First-principles data

At the r2SCAN molecular dynamics level, the recoil ejection of H2O from the surface of hydroxylated monoclinic ZrO2(-111), with 2.3 terminal OH, 2.3 bridging OH and 2.3 H2O per nm² (1.494 eV center-of-mass recoil of H₂O along the outward normal, with its O atom 0.23 Å below the highest atom and 1 O-Zr bond to the substrate, cell area 1.33 nm², T = 0 K, one trajectory) (remark: may be off, as the trajectory didn't conserve energy well) shows a kinetic energy of the H2O along the normal (at 13.3 fs) of 1.13 eV, a kinetic energy of the H2O along the normal (at 29.8 fs) of 0.74 eV, a kinetic energy of the H2O along the normal (at 49.3 fs) of 0.51 eV, a kinetic energy of the H2O along the normal (at 71.8 fs) of 0.37 eV and a kinetic energy of the H2O along the normal (at 98.8 fs) of 0.30 eV.